rearranged bare β-Si₃N₄(0001) after 3-for-1 replacement of nitrogen by bromine (0.7 N replaced per nm²), reaction N(surface) + 3/2 Br2(g) → 3 Br(surface) + 1/2 N2(g), A = 1.50 nm² per surface cell by RPBE//r2SCAN+rVV10 (remark: not checked against measurements; a rebuilt layer, which a real surface needn't reach; its edge-sharing tetrahedra may be unusually reactive) => integral reaction energy at this coverage, averaged from zero coverage -5.67 eV
titanium disilicide (TiSi₂) (Cmcm, orthorhombic), In solute, chemical potentials bounded by the elemental phases or spontaneous vacancy formation, competing compounds not considered by r2SCAN (remark: not checked against measurements; a lower, disordered structure isn't counted; this route is in doubt) => activation energy for interstitial diffusion at equilibrium under Ti-rich conditions, referenced to the most stable site 7.27 eV, activation energy for interstitial diffusion at equilibrium under Si-rich conditions, referenced to the most stable site 6.56 eV
Al₂O₃ on arsenic-terminated (001) In₀.₅Ga₀.₅As, regular As-As bond with added 2 H (charge +2; 1.1 Å into the In0.5Ga0.5As from the interface; nearest its centre are H at 1.2 Å, As at 1.9 Å and H at 1.9 Å) in a stack by PBEsol on HSE06 geometries (remark: atoms' shifts narrowly missed their lab check; one small model of the interface; the alloy is an ordered stand-in; atoms move off their sites) => defect-induced As 3d core-level binding-energy shift without final-state effects, for an individual atom 1.9 Å from the defect centre 1.02 eV, defect-induced As 3d core-level binding-energy shift without final-state effects, for an individual atom 2.5 Å from the defect centre 0.39 eV, defect-induced In 3d core-level binding-energy shift without final-state effects, for an individual atom 2.9 Å from the defect centre 0.65 eV, defect-induced Ga 2p core-level binding-energy shift without final-state effects, for an individual atom 3.0 Å from the defect centre 0.48 eV, defect-induced O 1s core-level binding-energy shift without final-state effects, for an individual atom 3.1 Å from the defect centre 0.69 eV, defect-induced Al 2p core-level binding-energy shift without final-state effects, for an individual atom 3.3 Å from the defect centre 0.58 eV
the gas-phase protolysis Ir(hfac)(CO)2 + CH3OH → Ir(CH3O)(CO)2 + Hhfac, Hhfac: hexafluoroacetylacetone (enol), hfac: hexafluoroacetylacetonate by ωB97M-V//ωB97X-D3(BJ) (remark: this method missed its lab check on transition metals' reaction enthalpies) => enthalpy change of the reaction at 298 K 152.0 kJ/mol, reaction free energy ΔG at 100 °C and 1 bar 136.9 kJ/mol, reaction free energy ΔG at 200 °C and 1 bar 132.7 kJ/mol, reaction free energy ΔG at 300 °C and 1 bar 128.6 kJ/mol, reaction free energy ΔG at 400 °C and 1 bar 124.5 kJ/mol